| formula | method | shortest bond from adsorbate N to surface Co [Å] |
|---|---|---|
| N* on Co(0001) | rev-vdW-DF2 | 1.75 |